Simulation summary

Y2NiPt3Al4 [P-4m2, #115] was studied in r2SCAN, where its ΔH_f equals -1.07 eV atom⁻¹.
BiCuO3 [P2_1/c, #14] was studied in r2SCAN, where its ΔH_f equals -0.93 eV atom⁻¹.
W3Ge [Pm-3n] was studied in r2SCAN, where its ΔH_f equals 0.18 eV atom⁻¹.
Within r2SCAN+rVV10, Cs3Y3PuS8 [R-3m] is found to have a ΔH_f of -2.10 eV atom⁻¹.
Ca2AgSi [P2_1/m, #11] was studied in r2SCAN, where its ΔH_f equals -0.40 eV atom⁻¹.
scandium(III) selenide [C2/c, #15] was studied in r2SCAN, where its ΔH_f equals -1.94 eV atom⁻¹.
Within r2SCAN, ScTa2Ru5B2 [Cmmm, #65] is found to have a ΔH_f of -0.64 eV atom⁻¹.
Within r2SCAN, Ti5Ge2Sb2 [Cmce, #64] is found to have a ΔH_f of -0.67 eV atom⁻¹.
In2Zr3OF12 [R-3m, #166] was studied in r2SCAN, where its ΔH_f equals -3.55 eV atom⁻¹.
Within r2SCAN, La2W2C3 [P2_1/c, #14] is found to have a ΔH_f of -0.26 eV atom⁻¹.
Within r2SCAN, Y2Rh4ZnGa3 [P-4m2, #115] is found to have a ΔH_f of -0.82 eV atom⁻¹.
Within r2SCAN, Sc3Au2 [P4/mbm] is found to have a ΔH_f of -0.72 eV atom⁻¹.